Calculated properties

thermal ALD of Rh on Rh(111) using CpRh(butadiene) followed by CH<sub>3</sub>OH, doses: 10 Pa for 2 s then 100 Pa for 10 s, with 5 s purges by a mean-field microkinetic model on r²SCAN+rVV10//rev-vdW-DF2 (worse than guessing on published processes) (remark: this model missed its lab check; the precursor already loosens a ligand as it lands; the model has no sink for the precursor's carbon, so any that stays limits growth; the slab's lower magnetic state isn't used; no growth of Rh, with solid C favoured; that may be false, as this functional puts deposition too far uphill) -> net Rh gain per ALD cycle at a substrate temperature of 100 °C 0.00 atoms/nm², net Rh gain per ALD cycle at a substrate temperature of 200 °C 0.00 atoms/nm², net Rh gain per ALD cycle at a substrate temperature of 300 °C 0.00 atoms/nm²